{"compound": "α-GaN", "system": "Cu_Ga defect, charge -1, spin 1/2, about Cs symmetry, nucleus: Ga with 4 N at 1.92 to 1.97 Å, 3.14 Å from the atom with the most spin", "method": "PBEsol on HSE06 geometries", "remark": "not a gapped ground state in this method", "quadrupole coupling eQVzz/h of ⁶⁹Ga [MHz]": -8.50, "net spin on the atom (in its Voronoi cell) [electrons]": 0.003}